Simulation summary

- In2Te in P-3m1, neutral In interstitial, In-rich environment, 54 atoms per supercell: PBEsol E_form 1.1 eV
- BaSn2F5I in Pmma, neutral vacant Ba site, supercell size: 36 atoms, reference: pure elements: SevenNet-0 (machine-learned potential) E_form 6.8 eV
- Mg3RhAg in Cmcm, neutral Rh vacancy, 30-atom cell, from the pure elements: r2SCAN E_form 1.3 eV
- Ta4VMoC4 in P-1, neutral vacant Ta site (site 1 of 2), supercell size: 30 atoms, reference: pure elements: HSE06 (remark: doubtful: it includes the strain energy of another functional's geometry) E_form 3.9 eV